{"compound": "NiPdSi2", "space_group": "P21/m, No. 11", "system": "+0.5% (001) biaxial strain", "method": "PET-OMAD-S (machine-learned potential)", "volume per atom [Å³/atom]": 13.3}